According to PBE, rutile-type zirconia(100) surface (film thickness 9.8 Å) has an ionization potential (IP) of 7.54 eV. In experiments on BN (hexagonal, P63/mmc), the band gap is 5.9 eV (monolayer, 298 K, approximate value). According to revPBE, a 2D form of boron nitride in Fmm2 (4 ML) has a computed energy gap of 3.80 eV. At the PBEsol level, a sheet of Ga2TeSe shows a ΔE_mix vs. isostructural 2D GaTe and 2D GaSe of 13.36 meV per atom. At the PBE0@PBE level, GaAlN2 in P3m1 shows a computed minimum direct energy gap of 4.871 eV.